First-principles data

Formula & Case & Method & Remark & Result \\
\hline
amorphous In-Ga-O with In:Ga = 1:5 & Ga atom (bonded to 4 O and 1 H; to 5 O without the defect; 2.02 Å from the defect) at an O vacancy holding two H (charge +2; as one H on metal and a hydroxyl; the missing O was bonded to 3 Ga; nearest metals Ga at 1.8 Å, Ga at 2.1 Å, Ga at 2.1 Å, Ga at 3.1 Å and Ga at 3.6 Å) & DFT (r2SCAN) & such values missed their lab check; a learned potential made the glass & ⁷¹Ga quadrupolar coupling constant C_Q -28.6 MHz; quadrupolar asymmetry 0.47 \\
amorphous Ga-Zn-O with Ga:Zn = 2:1 & Ga atom (bonded to 4 O; 3.54 Å from the defect) at an O vacancy (charge 0; the missing O was bonded to 3 Ga; nearest metals Ga at 1.6 Å, Ga at 1.7 Å, Zn at 3.4 Å, Zn at 3.4 Å and Ga at 3.5 Å) & LAK on r²SCAN geometries & such values missed their lab check; a learned potential made the glass; includes a lasting rearrangement of the glass & ⁷¹Ga quadrupolar coupling constant C_Q 22.0 MHz \\
amorphous InGaZnO4 of low density (5.24 g/cm³) & Ga atom (bonded to 4 O; 3.56 Å from the defect) at an O vacancy (charge +2; the missing O was bonded to 1 In, 1 Ga and 1 Zn; nearest metals Ga at 2.4 Å, In at 2.5 Å, Zn at 2.6 Å, Ga at 2.8 Å and Zn at 3.3 Å) & HSE06 on r²SCAN geometries & such values missed their lab check; a learned potential made the glass & ⁷¹Ga quadrupolar coupling constant C_Q 17.0 MHz \\
amorphous Ga-Zn oxide (Ga:Zn = 5:1) & Ga atom (bonded to 4 O at 1.78 to 1.92 Å), defect-free, quenched sample 3 & HSE06 on r²SCAN geometries & such values missed their lab check; a learned potential made the glass & ⁷¹Ga quadrupolar coupling constant C_Q 27.4 MHz \\
amorphous Ga-Zn-O with Ga:Zn = 1:2 & Ga atom (neighbours O at 1.82, 1.88 and 1.89 Å; H at 1.57 Å; nearest metal Zn at 3.15 Å; 1.57 Å from the defect) at interstitial H (charge -1; as H on metal; nearest metals Ga at 1.6 Å, Zn at 2.9 Å, Zn at 3.1 Å, Ga at 3.2 Å and Zn at 3.4 Å) & LAK on r²SCAN geometries & such values missed their lab check; a learned potential made the glass; usually not the lowest form at this charge & ⁷¹Ga quadrupolar coupling constant C_Q -21.1 MHz; quadrupolar asymmetry 0.43 \\
amorphous In-Ga-Zn oxide (In:Ga:Zn = 1:2:1) & Ga atom (bonded to 4 O; 3.16 Å from the defect) at an O vacancy holding two H (charge +2; as one H on metal and a hydroxyl; the missing O was bonded to 2 Ga and 1 Zn; nearest metals Ga at 1.6 Å, Zn at 2.7 Å, Ga at 2.8 Å, Ga at 2.8 Å and Ga at 3.1 Å) & LAK on r²SCAN geometries & such values missed their lab check; a learned potential made the glass & ⁷¹Ga quadrupolar coupling constant C_Q 22.6 MHz \\
amorphous In-Ga-Zn-O (In:Ga:Zn = 4:1:1) & Ga atom (bonded to 4 O; 2.83 Å from the defect) at interstitial H (charge +1; as a hydroxyl; nearest metals In at 2.5 Å, In at 2.6 Å, In at 2.6 Å, In at 2.7 Å and Ga at 2.8 Å) & HSE06 on r²SCAN geometries & such values missed their lab check; a learned potential made the glass & ⁷¹Ga quadrupolar coupling constant C_Q -7.8 MHz \\
Ga$_{2}$O$_{3}$ with an amorphous structure & Ga atom (neighbours O at 1.85, 1.86, 1.92 and 1.96 Å; nearest metal Ga at 3.03 Å; 3.26 Å from the defect) at interstitial H (charge +1; as a hydroxyl; nearest metals Ga at 2.4 Å, Ga at 2.5 Å, Ga at 2.8 Å, Ga at 3.0 Å and Ga at 3.1 Å) & HSE06 on r²SCAN geometries & such values missed their lab check; a learned potential made the glass; includes a lasting rearrangement of the glass & ⁷¹Ga quadrupolar coupling constant C_Q 16.1 MHz; quadrupolar asymmetry 0.62 \\
amorphous In-Ga-Zn-O (In:Ga:Zn = 1:3:6) & Ga atom (bonded to 4 O; 3.26 Å from the defect) at interstitial H (charge +1; as a hydroxyl; nearest metals Ga at 2.4 Å, Zn at 2.6 Å, Zn at 2.6 Å, Ga at 2.8 Å and Zn at 3.1 Å) & DFT (r2SCAN) & such values missed their lab check; a learned potential made the glass & ⁷¹Ga quadrupolar coupling constant C_Q 13.2 MHz; quadrupolar asymmetry 0.73 \\
amorphous In-Ga-Zn-O (In:Ga:Zn = 1:3:2) & Ga atom (bonded to 5 O at 1.83 to 2.18 Å), quenched, defect-free, sample ID 6 & HSE06 on r²SCAN geometries & such values missed their lab check; a learned potential made the glass & ⁷¹Ga quadrupolar coupling constant C_Q -25.3 MHz \\
amorphous In-Ga oxide (In:Ga = 2:1) & Ga atom (bonded to 5 O; 3.66 Å from the defect) at an O vacancy (charge 0; the missing O was bonded to 2 In and 1 Ga; nearest metals Ga at 1.6 Å, In at 1.9 Å, In at 2.6 Å, Ga at 3.1 Å and In at 3.6 Å) & HSE06 on r²SCAN geometries & such values missed their lab check; a learned potential made the glass & ⁷¹Ga quadrupolar coupling constant C_Q -8.6 MHz \\
amorphous In-Ga-Zn oxide (In:Ga:Zn = 1:4:1) & Ga atom (bonded to 5 O at 1.90 to 1.98 Å), defect-free, quenched sample 3 & DFT (r2SCAN) & such values missed their lab check; a learned potential made the glass & ⁷¹Ga quadrupolar coupling constant C_Q 15.8 MHz; quadrupolar asymmetry 0.41 \\
amorphous In-Ga-O with In:Ga = 1:2 & Ga atom (bonded to 4 O; 3.79 Å from the defect) at an O vacancy (charge 0; the missing O was bonded to 2 In and 2 Ga; nearest metals Ga at 1.5 Å, In at 1.8 Å, In at 2.2 Å, Ga at 2.5 Å and Ga at 3.7 Å) & LAK on r²SCAN geometries & such values missed their lab check; a learned potential made the glass; the sign means little, as η is near 1 & ⁷¹Ga quadrupolar coupling constant C_Q 14.9 MHz \\
amorphous Ga-Zn-O with Ga:Zn = 1:1 & Ga atom (bonded to 4 O; 3.04 Å from the defect) at an O vacancy holding one H (charge +1; as H on metal; the missing O was bonded to 1 Ga and 2 Zn; nearest metals Zn at 1.7 Å, Zn at 2.0 Å, Ga at 2.9 Å, Ga at 3.0 Å and Ga at 3.4 Å) & DFT (r2SCAN) & such values missed their lab check; a learned potential made the glass & ⁷¹Ga quadrupolar coupling constant C_Q 14.5 MHz; quadrupolar asymmetry 0.69 \\
amorphous In-Ga-Zn-O (In:Ga:Zn = 2:3:1) & Ga atom (bonded to 4 O; 3.09 Å from the defect) at an O vacancy with one H 2.6 Å away (charge -1; as H on metal; the missing O was bonded to 3 In; the metals nearest to the vacant site are In at 1.5 Å, In at 2.0 Å, In at 2.3 Å, Ga at 3.1 Å and Zn at 3.2 Å) & LAK on r²SCAN geometries & such values missed their lab check; a learned potential made the glass; metals trap two of the electrons, and in HSE06 such forms are almost never as stable as charge +1 & ⁷¹Ga quadrupolar coupling constant C_Q -14.2 MHz \\
amorphous In-Ga-Zn-O (In:Ga:Zn = 3:2:1) & Ga atom (with a share of the trapped electrons; neighbours O at 1.85, 1.90 and 1.91 Å; nearest metal Ga at 2.38 Å; 1.56 Å from the defect) at an O vacancy holding one H (charge -1; as H on metal; the missing O was bonded to 2 In and 2 Ga; nearest metals Ga at 1.6 Å, Ga at 1.7 Å, In at 2.5 Å, In at 2.9 Å and In at 3.5 Å) & DFT (r2SCAN) & such values missed their lab check; a learned potential made the glass; metals trap two of the electrons, and in HSE06 such forms are almost never as stable as charge +1; includes a lasting rearrangement of the glass & ⁷¹Ga quadrupolar coupling constant C_Q 20.9 MHz; quadrupolar asymmetry 0.52 \\
amorphous In-Ga-O with In:Ga = 3:1 & Ga atom (bonded to 6 O at 1.92 to 2.05 Å), quenched, defect-free, sample ID 6 & HSE06 on r²SCAN geometries & such values missed their lab check; a learned potential made the glass & ⁷¹Ga quadrupolar coupling constant C_Q 12.5 MHz \\
amorphous In-Ga oxide (In:Ga = 1:1) & Ga atom (bonded to 5 O at 1.84 to 2.00 Å), defect-free, quenched sample 5 & HSE06 on r²SCAN geometries & such values missed their lab check; a learned potential made the glass & ⁷¹Ga quadrupolar coupling constant C_Q 8.1 MHz \\